Computed values

molybdenum phosphide (MoP) (P-6m2), (11-20)-plane biaxial strain: +1.5% | HSE06 | density of states within about 0.2 eV of the Fermi level 0.291 states/eV per atom | mean Fermi velocity 7.817 10⁵ m/s | energy relative to the unstrained cell 10.53 meV/atom | mean in-plane stress, positive in tension 7.842 GPa
TaV2C2 (R-3m) | HSE06 | density of states within about 0.2 eV of the Fermi level 0.370 states/eV per atom
NiV (P2_1/m) | HSE06 | density of states within about 0.2 eV of the Fermi level 0.787 states/eV per atom | mean Fermi velocity 3.734 10⁵ m/s
Ti5Pd (P4/mmm) | BLYP (remark: doubtful: it relaxed to a cell whose proportions differ from the given one's by over 8%) | density of states within about 0.2 eV of the Fermi level 1.525 states/eV per atom